1. pristine W(110) slab, band of the bend of CH bonded to two C and W (mixed with the C-C stretch of CH bonded to two C and W; the highest in wavenumber of 7 such; 3 modes per cell) at the reacting site after the step aniline → NHPh* + H* (aniline dissociates at a bond to H), simulation cell of 1.1 nm²: r2SCAN+rVV10 (remark: not checked against measurements; the product may have lower forms) IIR per cell (E ⊥ surface) 0.9 km/mol
2. TaN (space group P-62m), interstitial In diffusion: PBEsol on r2SCAN geometries (remark: not checked against measurements) activation energy for migration in the [001] direction 2.70 eV, migration energy for three-dimensional diffusion 3.24 eV
3. attack by H2O2, with retention of its O–O bond, that ruptures the Zr–O bond of a Zr(OH)F2-OZr(OH)3 cluster representing ZrO2 in aqueous medium, 3 additional explicit H₂O, etchant at 1 mol L⁻¹, path starting with binding of the new group at the metal center: PBE0-D3(BJ)/SMD//B3LYP-D4 (remark: this method missed its lab check; includes the metal's uptake of water; the metal may hold too few waters; forms with a further bridge, which can be much lower, were left out) TS4 Gibbs energy ΔG referenced to the separate reactants at 25 °C (Zr–O bond rupture) -37.6 kJ/mol, Gibbs energy ΔG of the post-reactive complex relative to the reactants at infinite separation (25 °C) -70.6 kJ/mol
4. pristine rhodium (111) substrate, O atom (bonded to H and Si, and to Rh of the surface) of intact adsorbed SiMe3(OH), adsorbate coverage of 1.01 per nm²: PBEsol ΔSCF on r2SCAN+rVV10 geometries (remark: its lab check passed, but had no case like this) O 1s BE (vs. EF, one-point calibration to experiment) 532.22 eV
5. SiMe3(NHSiMe3) adsorbed on bare rutile TiO2(110), associative (non-dissociative) adsorption at 0.87 nm⁻²: RPBE-D3//r2SCAN+rVV10 (remark: not checked against measurements; depends on the slab's thickness) adsorption energy E_ads (negative = exothermic) -1.37 eV
6. pristine copper (110) substrate, N atom (in H3N2; bonded to 2 H and N, and to Cu of the surface) of the adsorbed product of the step N2H4 → NHNH2* + H* (N2H4 dissociates at a bond to H), adsorbate coverage of 0.93 per nm²: PBEsol ΔSCF on r2SCAN+rVV10 geometries (remark: not checked against measurements; the product may have lower forms) work-function-corrected N 1s BE shift (adsorbate-free surface Φ added) relative to N bonded to 2 H and N in gas-phase N2H4 -1.11 eV
7. 4H-SiC (space group P63mc), vanadium (V, which isn't a vacancy) on Si's site next to a vacancy of Si, on the hexagonal site of Si and the quasi-cubic site of Si, net spin 1 μB at charge 0 and 2 μB at charge -1: HSE06 + one-dimensional multiphonon theory (remark: the same atoms are lower as another defect; the spin is unsure; may be a broken-symmetry spin state; other routes probably dominate; such values missed their lab check badly, and real capture can be far faster) hole capture cross-section σp at 300 K via direct multiphonon emission, defect charge q = -1 before capture 3.9e-21 cm², hole capture cross-section σp at 150 K via direct multiphonon emission, defect charge q = -1 before capture 3.9e-21 cm², hole capture cross-section σp at 450 K via direct multiphonon emission, defect charge q = -1 before capture 7.8e-21 cm², hole capture coefficient Cp at 300 K by direct multiphonon capture, initial charge state -1 3.6e-14 cm³/s, local Arrhenius activation energy of the cross-section for capturing a hole at charge -1, near 300 K 0.02 eV
8. the aqueous oxidation of the In-As bond of In(OH)2(H2O)-AsH2 (a cluster model of InAs) by H2O2, 2 further explicit waters, etchant at 1 mol/L, multistep oxidation: ωB97M-V/SMD//B3LYP-D4 (remark: this method missed its lab check; includes the metal's uptake of water; the metal may hold too few waters) E_elec(RC) rel. to isolated reactants -74.9 kJ/mol, TS1 electronic energy relative to infinitely separated reactants (In-O bond forming, H transferring) -27.3 kJ/mol, electronic energy, with respect to the isolated reactants, of the intermediate with the bond unbroken and a new group other than H2O bound to the metal centre -72.4 kJ/mol, electronic energy of the product complex relative to the isolated reactants -331.0 kJ/mol
9. homogeneous gas-phase protolytic reaction between Mo(CH3O)2F4 and CH3OH producing Mo(CH3O)3F3 and HF: ωB97M-V//ωB97X-D3(BJ) Eckart tunneling correction factor for the highest transition state at 100 °C 1.1, Eckart tunneling correction factor for the highest transition state at 200 °C 1, Eckart tunneling correction factor for the highest transition state at 300 °C 1, Eckart tunneling correction factor for the highest transition state at 400 °C 1
10. amorphous In-Ga-O with In:Ga = 1:5, O atom (bonded to 1 In and 2 Ga at 1.88 to 2.10 Å), non-defective cell, melt-quench realization 3: r2SCAN (remark: such values missed their lab check; a learned potential made the glass) ¹⁷O NMR quadrupolar coupling parameter C_Q 6.77 MHz, asymmetry parameter η of the electric field gradient tensor 0.28
11. Si-I, Si–As defect pair (Si_i–As_Si), net magnetization 0 μB (q = +3), 1 μB (q = +2): r2SCAN (remark: one charge is never the lowest (negative U); the pair isn't bound at some charges; one charge would lose its carrier to a band; such energies were too low in their lab check) vertical emission energy for recombination of a conduction band electron with the defect in charge state +3 0.59 eV, vertical photoionisation energy for hole release from charge state +3 0.19 eV
12. conversion of H2O and Ge(OH)(OGeH3)3 to GeH3(OH) and Ge(OH)2(OGeH3)2 in an aqueous medium, solutes in molecular (undissociated) form, 1 M in pure water, implicit solvation only: ωB97M-V/SMD//B3LYP-D4 (remark: checked against only a few measurements) reaction Gibbs energy ΔrG at 25 °C -2.0 kJ/mol, change in electronic energy on reaction 16.3 kJ/mol
13. monoclinic ZrO2, C–Al defect pair (CO–AlZr), charge 0, spin 1/2, on the O site with 3 Zr at a mean 2.09 Å, about C1 symmetry, nucleus: Zr with 7 O at 2.06 to 2.29 Å and 1 C at 2.78 Å, 2.78 Å from the atom with the most spin: r2SCAN on HSE06 geometries (remark: this charge is never the stable one) ⁹¹Zr nuclear quadrupole coupling constant (NQCC) -26.6 MHz, Voronoi spin population of the atom 0.045 electrons
14. wurtzite GaN (space group P6_3mc), Be–Cd defect pair (Be_i–Cd_Ga), most stable geometry for each charge state: DD-r2SCAN (remark: not checked against measurements) minimum principal component of the elastic dipole tensor, charge state +1, Fermi level at the valence band maximum (positive for expansion) 16.2 eV, intermediate principal value of the elastic dipole tensor (positive = expansive) for charge state +1, Fermi level at the VBM 19.4 eV, most positive principal value of the elastic dipole tensor for charge state +1, Fermi level pinned at the VBM (positive for an expansive defect) 19.9 eV
15. O vacancy near the interface of monoclinic ZrO2(001) on amorphous SiO2, 2.6 Å from interface 2 on the m-ZrO2 side, 4-fold Zr-coordinated site: HISS (remark: one site in one model; the same calculation in HSE06 missed its lab check) thermodynamic transition level ε(+2/+1) referenced to the valence band maximum of monoclinic ZrO2 4.38 eV, thermodynamic transition level ε(+1/0) referenced to the valence band maximum of monoclinic ZrO2 4.59 eV
16. NiAl (space group Pm-3m), silver atoms randomly occupying aluminum lattice sites, concentration 12% on the aluminum sublattice, 6.1 per 100 sites overall, frozen ions, orientationally averaged: r2SCAN + Kubo-Greenwood on PBEsol geometries ρ_res 10.5 uOhm cm, ratio of residual resistivity ρ0 to defect content 1.7 μΩ cm per % of sites